formula  symmetry  system  theory  remark  result
gas-phase reaction TaH₂Br₃ + H₂ → TaH₃Br₂ + HBr  -  -  transition-state theory with Eckart tunneling on r2SCAN-D4//ωB97X-D3(BJ)  the same calculation in ωB97M-V missed its lab check on rates  log₁₀[k∞(100 °C)/(cm³ molec⁻¹ s⁻¹)] -31.9; log₁₀[k∞(200 °C)/(cm³ molec⁻¹ s⁻¹)] -27.5; log₁₀[k∞(300 °C)/(cm³ molec⁻¹ s⁻¹)] -24.7; log₁₀[k∞(400 °C)/(cm³ molec⁻¹ s⁻¹)] -22.6
reaction SiH₃Cl* → SiH₂Cl* + H* on Si-terminated TaSi₂(101̄2) precovered with 7.9 CH₃ per nm²  -  cell cross-section 1.53 nm^2  rev-vdW-DF2  this method missed its lab check on clean surfaces' barriers; the layer has a lower arrangement that the search missed; the surface itself rearranges  coverage-induced shift of the transition-state energy from its clean-surface value, both relative to the gas phase 0.61 eV
LaF3(0001)  -  ligand transfer F* + NbCl5 → Cl* + NbFCl4, which hands Cl to a top La atom (originally bonded to 9 F), 1.33 nm² cell  rev-vdW-DF2//r2SCAN+rVV10  not checked against measurements  initial-state adsorption energy E_ads (negative values indicate binding) -1.42 eV; reaction energy at infinite separation of both reactants and products -0.32 eV; energy of reaction from the isolated reactants to the adsorbed products, without desorption -0.63 eV; desorption energy of the volatile product 0.30 eV
bare Ru(0001) surface  -  reaction AlHMe2 → AlMe2* + H* (dissociative adsorption), periodic surface cell, 1.01 nm²  RPBE//r2SCAN+rVV10  not checked against measurements  reaction energy ΔE, separated reactants → product, at the most favorable site found -1.81 eV
rocksalt MgO  -  Ti_Mg center, charge +1, spin 1/2, about D4h symmetry, nucleus: O with 6 Mg at 2.08 to 2.11 Å, 4.7 Å from the atom with the most spin, mean of 8 alike  HSE  -  ¹⁷O hyperfine coupling (Axx + Ayy + Azz)/3 -0.42 MHz; ¹⁷O anisotropic hfi parameter (A∥ − a)/2 -0.17 MHz; e²qQ/h for ¹⁷O -0.04 MHz; Voronoi atomic spin population ρ 0.001 electrons
a-InGaZnO₄ with 6.9 surface OH sites per nm²  -  band of the O-H stretch of weakly hydrogen-bonded OH bonded to In and Zn (one mode per cell) at the reacting site after the step O-H* + O-SiH2(NEt2)* → (O)2SiH2* + HNEt2 (earlier: SiH2(NEt2)2 binds at O-H and loses NEt2 as HNEt2), supercell cross-section 1.2 nm²  rev-vdW-DF2  not checked against measurements; one small patch, and a learned potential made the glass; the product may have lower forms  integrated IR absorption intensity per cell, polarised along the surface normal 6.7 km/mol
amorphous phase of In-Ga-Zn-O with 10:1:1 cation stoichiometry  -  O atom (bonded to 2 In, 1 Ga and 1 Zn; 3.93 Å from the defect) at interstitial H (charge +1; as a hydroxyl; nearest metals In at 2.6 Å, In at 2.6 Å, Zn at 2.7 Å, In at 2.8 Å and In at 3.3 Å)  LAK on r2SCAN geometries  such values missed their lab check; a learned potential made the glass  oxygen-17 quadrupolar coupling C_Q -3.18 MHz
InP  F4̄3m  Si on P's site at the In core of the perfect 60° dislocation, Burgers vector 1/2⟨110⟩, line along ⟨110⟩, glide plane (111), core structure: glide set, with a 5/7 ring and a single period, one defect per 16.7 Å of line  dielectric-dependent r2SCAN hybrid on r2SCAN geometries  the same calculation in r2SCAN missed its lab check in Si; includes the potential of a charged line, which depends on the cell  segregation energy to the dislocation for charge state -1, sign chosen so that positive means attraction 0.72 eV
amorphous Al₂O₃ layer between (110)-oriented molybdenum electrodes with an additional 6.2 oxygen atoms per square nanometre  -  Mo atom (bonded to 1 O at 2.08 Å, 1 H at 2.13 Å and 6 Mo at 2.58 to 3.20 Å; bonded to the added H; in the electrode's outer plane) at H on O's site (1.0 Å outside the electrode's outer plane) in a stack  PBEsol ΔSCF on r2SCAN geometries  atoms' shifts narrowly missed their lab check; one small model of the interface; the stack has a lower, rebuilt form  Mo 3d CLS vs. the same atom with the defect absent -0.21 eV; Mo 3d binding-energy shift excluding final-state screening, vs. the same atom with no defect -0.24 eV; contribution of final-state screening to the molybdenum 3d XPS shift compared with the same atom without the defect 0.03 eV
elementary step *SiH₂Br → *SiH₂ + *Br over Sc/Si-terminated ScSi(010) (lattice parameters ordered c < a < b)  -  -  harmonic transition-state theory on optB88-vdW//rev-vdW-DF2  the same calculation in rev-vdW-DF2 missed its lab check on barriers; no saddle was found on the path  300 °C reverse rate constant per site at unit coverages, log10(k/s⁻¹) 6.6
the gas-phase protolysis RhF6 + CH3OH → Rh(CH3O)F5 + HF  -  -  PW6B95-D3(BJ)//ωB97X-D3(BJ)  the same calculation in ωB97M-V missed its lab check on transition metals' reaction enthalpies; spin-contaminated; a ground state's spin is unsure  enthalpy of reaction at 298 K -125.0 kJ/mol
monoclinic HfO2  P21/c  Zr on Hf's site next to Zr on Hf's site, net spin 0 μB at charge 0 and 1 μB at charge -1  DD-r2SCAN  from an extrapolated curve; such values missed their lab check  Franck–Condon relaxation energy in charge state -1 after a vertical transition from charge state 0 0.75 eV; dimensionless Huang–Rhys coupling constant S for the defect relaxing in charge state -1 from its charge 0 geometry 17
β-Ga2O3  C2/m  Fe on Ga's site next to Sn on Ga's site, in its lowest form at each charge  r²SCAN  the supercell may bias an open shell's anisotropy; not checked against measurements  minimum principal component of the elastic dipole tensor, charge state +1, Fermi level at the valence band maximum (positive for expansion) 7.8 eV; elastic dipole P_mid (intermediate eigenvalue, positive for outward expansion of the crystal), charge +1, EF = VBM 9.7 eV; largest principal value of the elastic dipole tensor in charge state +1 with the Fermi level at the VBM (positive for lattice expansion) 10.6 eV
La on Ta's site in amorphous TaB2  -  mean over sites  PBEsol on r2SCAN geometries  not checked against measurements; a learned potential made the glass; other atoms move most in some hops; only 2 sites gave a value; sites were chosen for an easy hop of the host's atom  barrier to jump into a neighbouring Ta vacancy 1.07 eV
N-decorated V_O near the interface between amorphous Al₂O₃ and the (2̄01) face of β-Ga₂O₃  -  0.7 Å into the a-Al₂O₃ from interface 2  HISS  one site in one model; not checked against measurements  Eb(N) at constant q = +1 (vs. free N atom, Eb > 0 means bound) 3.48 eV; Eb(N) at constant q = 0 (vs. free N atom, Eb > 0 means bound) 5.19 eV; binding energy (positive if bound) relative to a free N atom (Fermi level at the CBM of β-Ga2O3) 7.59 eV
cubic Y₂O₃  Ia3̄  nearest-neighbor Hᵢ–Ge_Y pair, charge -1, spin 1/2, on the Y site with 6 O at a mean 2.28 Å, about C1 symmetry, nucleus: Ge with 2 O at 1.92 to 1.93 Å, part of the defect and with the most spin  HSE  this charge is never the stable one; the isotropic part lacks core polarization  ⁷³Ge principal hyperfine coupling constant of smallest magnitude -21.1 MHz; intermediate-magnitude principal value of the ⁷³Ge hyperfine tensor 69.4 MHz; germanium-73 hyperfine interaction along the principal axis of strongest coupling 72.3 MHz